We ran DFT (r2SCAN) on tetragonal SrNi₂As₂ (space group P4/nmm, tetragonal) and found that its reflection dip wavelength λ_dip is 460 nm and its R at the reflectance dip is 24 %.